Computed values

When NaSr3RuO6 [R-3c] is calculated with r2SCAN meta-GGA, the mean net atomic charge of Na from Bader analysis is 0.86 e, the mean net atomic charge of Sr from Bader analysis is 1.59 e, the mean net atomic charge of Ru from Bader analysis is 2.02 e and the mean net atomic charge of O from Bader analysis is -1.28 e.

We ran r2SCAN+rVV10 on C8H20Cu3N2O14P4 [P-1] and found that its mean net atomic charge of N from Bader analysis is -1.14 e, its mean net atomic charge of H from Bader analysis is 0.21 e, its mean net atomic charge of Cu from Bader analysis is 1.26 e, its mean net atomic charge of C from Bader analysis is -0.03 e, its mean net atomic charge of P from Bader analysis is 3.63 e and its mean net atomic charge of O from Bader analysis is -1.43 e.